Computed values

When an O atom (bonded to 2 Ga and 1 Zn; 3.23 Å from the defect) at an O vacancy (charge 0; the missing O was bonded to 1 Ga and 2 Zn; nearest metals Zn at 1.8 Å, Zn at 2.4 Å, Ga at 3.5 Å, Zn at 3.6 Å and Zn at 3.6 Å) in InGaZnO4 in the amorphous state is calculated with LAK on r²SCAN geometries (remark: such values missed their lab check; a learned potential made the glass; it may ionize in a larger cell; includes a lasting rearrangement of the glass), the ¹⁷O quadrupolar coupling constant C_Q is 4.50 MHz.